- nickel mercury fluoride NiHgF₃ (space group Pm3̄m, no. 221), no spin: DFT (PBE) near-Fermi-level density of states (DOS, window half-width ≈ 0.4 eV) 0.745 states/eV per atom
- Ti₂CrMoAl₁₂ intermetallic (space group P4/mmm, no. 123), +2.25% uniaxial strain along [100]: DFT (PBEsol) near-Fermi-level density of states (DOS, window half-width ≈ 0.4 eV) 0.425 states/eV per atom, spin polarization near EF 1.38 %, highest spin moment of any atom 1.738 Bohr magnetons, strain energy per atom 3.459 meV/atom, uniaxial normal stress (compression negative) 3.400 GPa
- Sb1 Si3 Zr2 (space group C2/m, no. 12), on the lattice of Zr2GeSi3: WC near-Fermi-level density of states (DOS, window half-width ≈ 0.4 eV) 0.410 states/eV per atom
- strontium cadmium iridium oxide Sr₃CdIrO₆ (space group R3̄c, no. 167): DFT (r2SCAN) (remark: doubtful) near-Fermi-level density of states (DOS, window half-width ≈ 0.4 eV) 0.295 states/eV per atom, spin polarization near EF -70.99 %